{"compound": "Ga3PAs2", "space_group": "I-4m2", "system": "on the lattice of Al3PAs2", "method": "GGA-PBE", "remark": "without LO-TO splitting", "highest-frequency Γ mode without LO–TO splitting [cm-1]": 338}
{"compound": "TaNb2Co3", "space_group": "P4/mmm", "system": "alternating spin-up and spin-down (100) planes", "method": "GGA-PBEsol", "crystal density [g/cm^3]": 11.05, "⟨d_NN⟩ [Å]": 2.641}
{"compound": "ordered Zr1.5Ti0.5N", "space_group": "Pm", "system": "biaxially strained by -2.4% in the (010) plane", "method": "GGA-PBEsol", "cell volume per atom [Å^3/atom]": 14.3}
{"compound": "InGa2Sb3", "space_group": "P3m1", "system": "pressure: 1.5 GPa", "method": "GGA-PBEsol", "cell volume per atom [Å^3/atom]": 29.7}
{"compound": "Cd2SnMgO4", "space_group": "P4mm", "system": "at 7.5 GPa", "method": "HSE03", "computed energy band gap [eV]": 1.16}
{"compound": "ScInGaN3", "space_group": "Cm", "system": "biaxially strained by +0.8% in the (100) plane", "method": "GGA-PBEsol", "ΔE vs. the undeformed cell [meV per atom]": 1.174, "avg. in-plane stress (+ = tension) [GPa]": 1.978}
{"compound": "Ti3Co3Ge2Si", "space_group": "P-6", "system": "-1% biaxial strain in the (0001) plane", "method": "SevenNet-0 (machine-learned potential)", "ΔE vs. the undeformed cell [meV per atom]": 1.381, "avg. in-plane stress (+ = tension) [GPa]": -1.683}
{"compound": "MgGaAlSe4", "space_group": "I-4", "system": "pressure: 1 GPa", "method": "GGA-PBEsol", "static relative permittivity": 9.0}
{"compound": "CsCdVF6", "space_group": "Imma", "method": "PBE+U", "cell volume per atom [Å^3/atom]": 18.5}
{"compound": "CdSn5S6", "space_group": "Cmm2", "method": "rev-vdW-DF2", "unit-cell parameter a [Å]": 7.081, "unit-cell parameter b [Å]": 21.26, "unit-cell edge length c [Å]": 3.981, "crystal density [g/cm^3]": 4.978, "⟨d_NN⟩ [Å]": 2.662}
{"compound": "Pb4SnTe5", "space_group": "I4/mmm", "method": "GFN1-xTB (tight binding)", "cell volume per atom [Å^3/atom]": 29.2}
{"compound": "ScCd2", "space_group": "P6/mmm", "system": "pressure: 3 GPa", "method": "revTPSS", "DOS within ~0.2 eV of E_F [states/eV per atom]": 0.732, "mean Fermi velocity ⟨v_F⟩ [10⁵ m/s]": 4.953}
{"compound": "NbPI", "space_group": "P-6m2", "system": "pressure: 1 GPa", "method": "rev-vdW-DF2", "cell volume per atom [Å^3/atom]": 22.4}
{"compound": "WMoSe2Te2", "space_group": "P3m1", "method": "PBE+D3(BJ)", "unit-cell parameter a [Å]": 3.381, "unit-cell edge length c [Å]": 13.22, "crystal density [g/cm^3]": 8.790, "⟨d_NN⟩ [Å]": 2.597}
{"compound": "Mg3O2Se", "space_group": "P-3m1", "method": "WC", "cell volume per atom [Å^3/atom]": 12.8}
{"compound": "Sc2In", "space_group": "P63/mmc", "system": "biaxially strained by +1% in the (11-20) plane", "method": "GGA-PBE", "cell volume per atom [Å^3/atom]": 23.6}